First-principles data

## amorphous InGaZnO4, Zn atom (bonded to 4 O and 1 H; to 4 O without the defect; 1.99 Å from the defect) at interstitial H (charge -1; as H on metal; nearest metals In at 1.8 Å, Zn at 2.0 Å, Ga at 2.9 Å, Ga at 3.0 Å and Ga at 3.2 Å)
HSE06 on r²SCAN geometries results
remark: such values missed their lab check; a learned potential made the glass; usually not the lowest form at this charge; includes a lasting rearrangement of the glass
QCC C_Q for Zn-67: 22.5 MHz